{"compound": "Al2CoLa", "space_group": "No. 63", "method": "r2SCAN", "plasma frequency [eV]": 3.35, "root-mean-square Fermi velocity [×10⁵ m/s]": 4.38, "figure of merit ρ_0λ [×10⁻¹⁶ Ω m²]": 20.2, "lowest Drude plasma frequency [eV]": 3.10, "maximum plasma energy ħω_p [eV]": 3.51, "product of resistivity and electron mean free path along the most favourable axis [×10⁻¹⁶ Ω m²]": 18.3}
{"compound": "Ga3RhY3", "space_group": "No. 12", "method": "r2SCAN", "plasma frequency [eV]": 2.32, "root-mean-square Fermi velocity [×10⁵ m/s]": 3.16, "figure of merit ρ_0λ [×10⁻¹⁶ Ω m²]": 31.0, "lowest Drude plasma frequency [eV]": 1.49, "maximum plasma energy ħω_p [eV]": 3.06, "product of resistivity and electron mean free path along the most favourable axis [×10⁻¹⁶ Ω m²]": 18.5}
{"compound": "CuRh4Ni", "space_group": "No. 123", "method": "r2SCAN", "plasma frequency [eV]": 6.13, "root-mean-square Fermi velocity [×10⁵ m/s]": 3.80, "figure of merit ρ_0λ [×10⁻¹⁶ Ω m²]": 5.53, "lowest Drude plasma frequency [eV]": 5.42, "maximum plasma energy ħω_p [eV]": 6.45, "product of resistivity and electron mean free path along the most favourable axis [×10⁻¹⁶ Ω m²]": 4.99}
{"compound": "CuIrY2", "space_group": "No. 225", "method": "r2SCAN", "plasma frequency [eV]": 5.00, "root-mean-square Fermi velocity [×10⁵ m/s]": 5.84, "figure of merit ρ_0λ [×10⁻¹⁶ Ω m²]": 11.8}
{"compound": "Tb5Si3B", "space_group": "No. 193", "method": "r2SCAN", "plasma frequency [eV]": 2.07, "root-mean-square Fermi velocity [×10⁵ m/s]": 2.22, "figure of merit ρ_0λ [×10⁻¹⁶ Ω m²]": 27.6, "lowest Drude plasma frequency [eV]": 1.60, "maximum plasma energy ħω_p [eV]": 2.77, "product of resistivity and electron mean free path along the most favourable axis [×10⁻¹⁶ Ω m²]": 15.0}
{"compound": "CuNiLa2", "space_group": "No. 38", "method": "r2SCAN", "plasma frequency [eV]": 3.87, "root-mean-square Fermi velocity [×10⁵ m/s]": 3.74, "figure of merit ρ_0λ [×10⁻¹⁶ Ω m²]": 13.2, "lowest Drude plasma frequency [eV]": 3.41, "maximum plasma energy ħω_p [eV]": 4.40, "product of resistivity and electron mean free path along the most favourable axis [×10⁻¹⁶ Ω m²]": 10.2}
{"compound": "Sn6Fe4La", "space_group": "No. 121", "method": "r2SCAN", "plasma frequency [eV]": 3.13, "root-mean-square Fermi velocity [×10⁵ m/s]": 4.59, "figure of merit ρ_0λ [×10⁻¹⁶ Ω m²]": 26.4, "lowest Drude plasma frequency [eV]": 2.85, "maximum plasma energy ħω_p [eV]": 3.26, "product of resistivity and electron mean free path along the most favourable axis [×10⁻¹⁶ Ω m²]": 25.7}
{"compound": "AlGaPd14", "space_group": "No. 123", "method": "r2SCAN", "plasma frequency [eV]": 4.74, "root-mean-square Fermi velocity [×10⁵ m/s]": 3.57, "figure of merit ρ_0λ [×10⁻¹⁶ Ω m²]": 9.36, "lowest Drude plasma frequency [eV]": 4.39, "maximum plasma energy ħω_p [eV]": 4.90, "product of resistivity and electron mean free path along the most favourable axis [×10⁻¹⁶ Ω m²]": 8.94}
{"compound": "Al13Sr7", "space_group": "No. 164", "method": "r2SCAN", "plasma frequency [eV]": 3.29, "root-mean-square Fermi velocity [×10⁵ m/s]": 4.82, "figure of merit ρ_0λ [×10⁻¹⁶ Ω m²]": 24.6, "lowest Drude plasma frequency [eV]": 1.81, "maximum plasma energy ħω_p [eV]": 3.82, "product of resistivity and electron mean free path along the most favourable axis [×10⁻¹⁶ Ω m²]": 19.3}
{"compound": "Ge2SbO6", "space_group": "No. 15", "method": "r2SCAN", "plasma frequency [eV]": 1.31, "root-mean-square Fermi velocity [×10⁵ m/s]": 3.29, "figure of merit ρ_0λ [×10⁻¹⁶ Ω m²]": 95.3, "lowest Drude plasma frequency [eV]": 0.95, "maximum plasma energy ħω_p [eV]": 1.72, "product of resistivity and electron mean free path along the most favourable axis [×10⁻¹⁶ Ω m²]": 57.9}
{"compound": "InCrTi2", "space_group": "No. 123", "method": "r2SCAN", "plasma frequency [eV]": 2.93, "root-mean-square Fermi velocity [×10⁵ m/s]": 4.06, "figure of merit ρ_0λ [×10⁻¹⁶ Ω m²]": 23.7, "lowest Drude plasma frequency [eV]": 1.40, "maximum plasma energy ħω_p [eV]": 3.45, "product of resistivity and electron mean free path along the most favourable axis [×10⁻¹⁶ Ω m²]": 17.1}
{"compound": "NiLuGe2", "space_group": "No. 63", "method": "r2SCAN", "plasma frequency [eV]": 4.70, "root-mean-square Fermi velocity [×10⁵ m/s]": 6.34, "figure of merit ρ_0λ [×10⁻¹⁶ Ω m²]": 15.0, "lowest Drude plasma frequency [eV]": 3.54, "maximum plasma energy ħω_p [eV]": 5.23, "product of resistivity and electron mean free path along the most favourable axis [×10⁻¹⁶ Ω m²]": 12.3}
{"compound": "AgSc2La", "space_group": "No. 123", "method": "r2SCAN", "plasma frequency [eV]": 3.36, "root-mean-square Fermi velocity [×10⁵ m/s]": 3.27, "figure of merit ρ_0λ [×10⁻¹⁶ Ω m²]": 15.9, "lowest Drude plasma frequency [eV]": 1.54, "maximum plasma energy ħω_p [eV]": 3.96, "product of resistivity and electron mean free path along the most favourable axis [×10⁻¹⁶ Ω m²]": 12.0}
{"compound": "IrRh3La2Ge4", "space_group": "No. 115", "method": "r2SCAN", "plasma frequency [eV]": 4.00, "root-mean-square Fermi velocity [×10⁵ m/s]": 5.36, "figure of merit ρ_0λ [×10⁻¹⁶ Ω m²]": 17.8, "lowest Drude plasma frequency [eV]": 3.13, "maximum plasma energy ħω_p [eV]": 5.33, "product of resistivity and electron mean free path along the most favourable axis [×10⁻¹⁶ Ω m²]": 11.0}
{"compound": "Sn5AuAs4", "space_group": "No. 139", "method": "r2SCAN", "plasma frequency [eV]": 6.98, "root-mean-square Fermi velocity [×10⁵ m/s]": 10.7, "figure of merit ρ_0λ [×10⁻¹⁶ Ω m²]": 11.5, "lowest Drude plasma frequency [eV]": 4.88, "maximum plasma energy ħω_p [eV]": 7.82, "product of resistivity and electron mean free path along the most favourable axis [×10⁻¹⁶ Ω m²]": 9.41}
{"compound": "GaZnY3", "space_group": "No. 63", "method": "r2SCAN", "plasma frequency [eV]": 1.72, "root-mean-square Fermi velocity [×10⁵ m/s]": 2.18, "figure of merit ρ_0λ [×10⁻¹⁶ Ω m²]": 41.3, "lowest Drude plasma frequency [eV]": 1.33, "maximum plasma energy ħω_p [eV]": 2.13, "product of resistivity and electron mean free path along the most favourable axis [×10⁻¹⁶ Ω m²]": 30.4}
{"compound": "AuCu2Ca8", "space_group": "No. 8", "method": "r2SCAN", "plasma frequency [eV]": 2.59, "root-mean-square Fermi velocity [×10⁵ m/s]": 3.18, "figure of merit ρ_0λ [×10⁻¹⁶ Ω m²]": 25.1, "lowest Drude plasma frequency [eV]": 2.40, "maximum plasma energy ħω_p [eV]": 2.70, "product of resistivity and electron mean free path along the most favourable axis [×10⁻¹⁶ Ω m²]": 23.4}
{"compound": "Al4PdRh", "space_group": "No. 12", "method": "r2SCAN", "plasma frequency [eV]": 4.33, "root-mean-square Fermi velocity [×10⁵ m/s]": 7.94, "figure of merit ρ_0λ [×10⁻¹⁶ Ω m²]": 22.1, "lowest Drude plasma frequency [eV]": 3.25, "maximum plasma energy ħω_p [eV]": 5.16, "product of resistivity and electron mean free path along the most favourable axis [×10⁻¹⁶ Ω m²]": 17.0}
{"compound": "LaCo2As2", "space_group": "P4/nmm", "method": "r2SCAN", "plasma frequency [eV]": 3.65, "root-mean-square Fermi velocity [×10⁵ m/s]": 4.07, "figure of merit ρ_0λ [×10⁻¹⁶ Ω m²]": 16.0, "lowest Drude plasma frequency [eV]": 2.12, "maximum plasma energy ħω_p [eV]": 4.21, "product of resistivity and electron mean free path along the most favourable axis [×10⁻¹⁶ Ω m²]": 12.2}
{"compound": "IrMn3", "space_group": "No. 59", "method": "r2SCAN", "plasma frequency [eV]": 3.45, "root-mean-square Fermi velocity [×10⁵ m/s]": 3.42, "figure of merit ρ_0λ [×10⁻¹⁶ Ω m²]": 15.6, "lowest Drude plasma frequency [eV]": 3.16, "maximum plasma energy ħω_p [eV]": 3.63, "product of resistivity and electron mean free path along the most favourable axis [×10⁻¹⁶ Ω m²]": 14.4}
{"compound": "GaIn5Mg6", "space_group": "No. 65", "method": "r2SCAN", "plasma frequency [eV]": 8.74, "root-mean-square Fermi velocity [×10⁵ m/s]": 13.3, "figure of merit ρ_0λ [×10⁻¹⁶ Ω m²]": 9.06, "lowest Drude plasma frequency [eV]": 8.38, "maximum plasma energy ħω_p [eV]": 8.94, "product of resistivity and electron mean free path along the most favourable axis [×10⁻¹⁶ Ω m²]": 8.76}
{"compound": "Ni2Y3Ge3", "space_group": "No. 63", "method": "r2SCAN", "plasma frequency [eV]": 2.68, "root-mean-square Fermi velocity [×10⁵ m/s]": 4.16, "figure of merit ρ_0λ [×10⁻¹⁶ Ω m²]": 30.1, "lowest Drude plasma frequency [eV]": 2.11, "maximum plasma energy ħω_p [eV]": 3.24, "product of resistivity and electron mean free path along the most favourable axis [×10⁻¹⁶ Ω m²]": 21.9}
{"compound": "Nb2V5Mo4", "space_group": "P-1", "method": "r2SCAN", "plasma frequency [eV]": 5.41, "root-mean-square Fermi velocity [×10⁵ m/s]": 4.11, "figure of merit ρ_0λ [×10⁻¹⁶ Ω m²]": 7.77, "lowest Drude plasma frequency [eV]": 4.80, "maximum plasma energy ħω_p [eV]": 5.96, "product of resistivity and electron mean free path along the most favourable axis [×10⁻¹⁶ Ω m²]": 6.20}
{"compound": "AlAg2Ca2", "space_group": "No. 71", "method": "r2SCAN", "plasma frequency [eV]": 4.32, "root-mean-square Fermi velocity [×10⁵ m/s]": 6.57, "figure of merit ρ_0λ [×10⁻¹⁶ Ω m²]": 19.0, "lowest Drude plasma frequency [eV]": 2.83, "maximum plasma energy ħω_p [eV]": 5.63, "product of resistivity and electron mean free path along the most favourable axis [×10⁻¹⁶ Ω m²]": 12.4}